Calculations on monoclinic K₃NaAu₂Bi₂ in Pm, No. 6 with PET-OMat-S (machine-learned potential) yield a formation energy from the elements of -0.41 eV per atom. Calculations on a neutral Y vacancy in a sheet of YHBrI (36-atom cell, from the pure elements) with r2SCAN+rVV10 yield a formation energy E_f of 9.97 eV. Calculations on triclinic MgScRuIrZn₂ in P1, No. 1 with r²SCAN yield a N(E) within ~0.4 eV of EF of 0.461 states/eV per atom and an alloy formation enthalpy from the Amm2 parent compounds Mg₂RuIrZn₂ and Sc₂RuIrZn₂ of -14.73 meV per atom. In experiments on SnO2 (P42/mnm), the band gap is 3.6 eV (n-type). With HISS, we obtain for Pb replacing Sn (PbSn) in cubic stannic oxide in Pa3̄, No. 205 (1-in-8 replacement) a calculated largest spacing between adjacent energy levels near the Fermi level of 3.513 eV and a calculated HOMO-LUMO gap of 3.513 eV. Calculations on a neutral Fe vacancy (13-fold site) in Fe6BSi2 in P31m (27-atom cell, from the pure elements) with GGA-PBEsol yield a formation energy E_f of 1.36 eV. Calculations on a neutral Lu antisite on the Ir site (LuIr) in cubic Lu₂Ir₂O₇ in Fd3̄m, No. 227 (pure-element reservoirs, 44-atom supercell) with optPBE-vdW (remark: doubtful: it includes the strain energy of another functional's geometry) yield a formation energy E_f of -5.91 eV. With HSEsol, we obtain for the (11-20) surface of LaAu4AgGa2 in R-3m (8.9 Å film) (remark: doubtful) a N(E) within ~0.2 eV of EF of 0.338 states/eV per atom. With HISS+SOC, we obtain for a (010) film of Ca2PdAu (about 9 Å thick (on the ordered crystal's own axes), with Pt for the outermost Au) a N(E) within ~0.2 eV of EF of 0.278 states/eV per atom. Calculations on the neutral Al vacancy (VAl) (site 1 of 2) in triclinic Ga₄Al₂PAs₅ in P1, No. 1 (pure-element reservoirs, 24-atom supercell) with GGA-PBEsol (remark: doubtful) yield a formation energy E_f of 3.60 eV. With LDA, we obtain for triclinic In₃Ga₉Al₁₂Ge₂As₂₂ in P1, No. 1 (close dopant pair) a calculated HOMO-LUMO gap of 0.271 eV. With HSE06, we obtain for the orthorhombic Ba₂SeTe(010) surface in Pmmn, No. 59 (film 13.5 angstroms in thickness) a mean distance to the closest neighbouring atom of 3.341 Å, an extent of the slab's atomic coordinates along the surface normal of 10.52 Å and a min. internuclear distance of 3.273 Å. With PET-OMat-S (machine-learned potential), we obtain for the hexagonal HfMn₆Sn₆(101̄1) surface in P6/mmm, No. 191 (film 12.2 angstroms in thickness) a surface energy σ of 1.01 J/m^2. Calculations on the neutral Pd vacancy (VPd) (11-fold site) in triclinic Pd₈As₂P in P1̄, No. 2 (pure-element reservoirs, 33-atom supercell) with HSE06 (remark: doubtful: it includes the strain energy of another functional's geometry) yield a formation energy E_f of 0.78 eV. With vdW-DF-cx, we obtain for the (11-20) surface of CsRbAuCl in R3m (9.6 Å film) (remark: doubtful: it includes the strain energy of another functional's geometry) a surface energy σ of 0.32 J/m^2. With GGA-PBEsol, we obtain for Ba2SrReO6 in I4/m a calculated electronic band gap of 0.00 eV. Calculations on triclinic AsP₃ in P1̄, No. 2 with HSE06+D3(BJ) (remark: doubtful: it includes the strain energy of another functional's geometry) yield a formation energy from the elements of 0.05 eV per atom. With GGA-PBEsol, we obtain for Li replacing Sc (LiSc) in wolframite-type scandium orthotantalate in P2/c, No. 13 (1-in-4 replacement) (remark: doubtful: the run may have ended in a false, metastable or unconverged electronic or spin state) a net magnetic moment of the simulation cell (spin only) of 2 μ_B. Calculations on a neutral Ti antisite on the Ba site (TiBa) in tetragonal Ba₂TiRuO₆ in P4/mmm, No. 123 (supercell of 30 atoms) with r2SCAN+D3(BJ)-ATM yield a N(E) within ~0.4 eV of EF of 0.197 states/eV per atom, a DOS spin polarization near EF of -67.07 %, a net magnetic moment of the simulation cell (spin only) of 4 μ_B and a largest atomic spin magnetic moment of 0.911 μ_B. With DSH+SOC, we obtain for a neutral O interstitial in SrPbTeO6 in P312 (27-atom cell) a calculated largest spacing between adjacent energy levels near the Fermi level of 4.560 eV and a calculated HOMO-LUMO gap of 4.560 eV. With r²SCAN, we obtain for tetragonal Cs₂BaCdAs₂ in P4̄m2, No. 115 an incompressibility of 21 GPa. Calculations on the orthorhombic ZnInNO(010) surface in Pmc2₁, No. 26 (film 11.6 angstroms in thickness) with GW (G0W0@r2SCAN) yield a calculated electronic band gap of 1.23 eV. Calculations on the neutral Sb vacancy (VSb) (site 2 of 3) in monoclinic Ga₆PAs₂Sb₃ in Cm, No. 8 (pure-element reservoirs, 36-atom supercell) with LDA (remark: doubtful: it includes the strain energy of another functional's geometry) yield a formation energy E_f of 2.77 eV. Calculations on the trigonal CsHgBiF₆(112̄0) surface in P312, No. 149 (film 9.4 angstroms in thickness) with LDA (remark: doubtful: it includes the strain energy of another functional's geometry) yield a surface energy σ of 0.42 J/m^2. Calculations on Te substituting for Si in CdSiP2 in I-42d (1 in 10) with HSE06 yield a substitutional energy of 3.54 eV. With r²SCAN, we obtain for the tetragonal Co₂Ni₃(110) surface in I4/mmm, No. 139 (film 6.9 angstroms in thickness) a N(E) within ~0.2 eV of EF of 0.944 states/eV per atom, a DOS spin polarization near EF of -68.67 % and a largest atomic spin magnetic moment of 2.081 μ_B. With HSE06, we obtain for the monoclinic La₃GaO(010) surface in C2/m, No. 12 (film 8.7 angstroms in thickness) a work function φ of 2.60 eV. With SevenNet-l3i5 (machine-learned potential), we obtain for monoclinic Ag₂Cu₃In in Cm, No. 8 a wavenumber of the lowest-lying optical phonon at the Brillouin zone centre (negative if imaginary) of 44.19 cm⁻¹. Calculations on the tetragonal Pd₂InGa(110) surface in P4/mmm, No. 123 (film 8.7 angstroms in thickness) with HSE06 (remark: doubtful: it includes the strain energy of another functional's geometry) yield a surface energy σ of 0.91 J/m^2. With r²SCAN, we obtain for Zn replacing vanadium (Zn_V) (site 3 of 3) in monoclinic BaV₃O₈ in P2₁/m, No. 11 (1-in-12 replacement) a unit-cell edge length a of 7.434 Å, a unit cell dimension b of 5.510 Å, a cell parameter along the c axis of 8.261 Å, an average distance from the dopant site to its nearest neighbor of 1.953 Å and an atomic volume change ΔΩ/Ω0 of 0.513 %. With PET-OMat-S (machine-learned potential), we obtain for Zr3TiTa2Ge4 in Amm2 a formation energy from the elements of -0.68 eV per atom. Calculations on tetragonal Pt₃Ni₂Au in P4/mmm, No. 123 with GGA-PBEsol yield an aggregate shear-wave velocity VS of 2.018 km/s and a Debye characteristic temperature from elastic data of 281.5 K. Calculations on the cubic BaNiSn(110) surface in P2₁3, No. 198 (film 9.7 angstroms in thickness) with HSE06 yield a work function φ of 2.47 eV.